Computed values

Task: estimate the ωB97M-V//ωB97X-D3(BJ) result for the protonolysis reaction SiClI2CH3(g) + HI(g) → SiClI3(g) + CH4(g).
Answer: H(products) − H(reactants) at 298 K -51.9 kJ/mol, Gibbs free energy of the products relative to the reactants at 100 °C and 1 bar -44.6 kJ/mol, Gibbs free energy of the products relative to the reactants at 200 °C and 1 bar -41.9 kJ/mol, Gibbs free energy of the products relative to the reactants at 300 °C and 1 bar -39.0 kJ/mol and Gibbs free energy of the products relative to the reactants at 400 °C and 1 bar -35.8 kJ/mol

Task: estimate the HSE result for Fe on Ti's site in rutile TiO2 (space group P42/mnm) (remark: less sure for a partly filled d or f shell; the host's gap is unsure; this method missed its lab check).
Answer: E(+3/0) - E_VBM 0.55 eV, E_CBM - E(+3/0) 2.87 eV, E(0/−1) - E_VBM 0.65 eV, E_CBM - E(0/−1) 2.77 eV, E(−1/−2) - E_VBM 2.60 eV and E_CBM - E(−1/−2) 0.82 eV